DFT results

At the mTASK level, Zr2Ag [Cmmm] shows a density of states N(E) averaged over approximately EF ± 0.2 eV of 1.267 states/eV per atom.
At the HSE06 level, wurtzite zinc(II) selenide (-0.75% [1-100] uniaxial strain) shows a calculated direct band gap of 2.357 eV, a direction-averaged hole mass mh (harmonic mean) of 0.356 m_0, an E_strain of 0.316 meV atom⁻¹ and a longitudinal stress in uniaxial tension (+) or compression (−) of -0.579 GPa. In experiments on unstrained ZnSe (wurtzite, P63mc), the band gap is 2.83 eV (300 K, direct). In experiments on unstrained ZnSe (zincblende, F-43m), the hole mass is 0.6 m_e (300 K).